Computed values

[r²SCAN] LaZn3Al in I4mm: mean atomic volume = 19.7 Å³ per atom
[PBEsol+DMFT at 600 K with a fixed double counting] GaFe₉ in P4/mmm, double counting: fixed, bands: pbesol, kelvin: 600: spectral weight on magnetic ions normalised to the total at the poorer edge of the DMFT energy gap, assigned 0 if there is no gap or a broad band sets it = 0.00 %, DMFT lasting moment m averaged over the Fe sites = 1.77 μB
[r²SCAN+DMFT at 600 K with a fixed double counting] SnTaTi₂ in Fm3̄m, double counting: fixed, bands: r2scan, kelvin: 600: spectral weight on magnetic ions normalised to the total at the poorer edge of the DMFT energy gap, assigned 0 if there is no gap or a broad band sets it = 0.00 %
[r²SCAN+U] NiSrF₄ in Cmc2₁: mean atomic volume = 13.4 Å³ per atom
[r²SCAN] CdCa₂P₂ in Cmc2₁: formation energy per atom = -1.09 eV per atom
[PBEsol+DMFT at 600 K with a fixed double counting, paramagnetic] orthorhombic manganese(II) orthovanadate, double counting: fixed, bands: pbesol, kelvin: 600: DMFT gap in the paramagnetic phase = 2.36 eV, DMFT long-time local moment along one axis in the paramagnetic state, maximum over sites = 4.75 μB, largest equal-time local moment along one axis in DMFT = 4.78 μB
[r²SCAN+rVV10] (100) sodium octahydridotriborate surface in Pmn2₁: VBM depth below vacuum = 7.45 eV
[diffusion Monte Carlo on cohesion (with LDA's fixed nodes)] SbSiSe₃ in R3̄: diffusion Monte Carlo cohesive energy = 3.30 eV per atom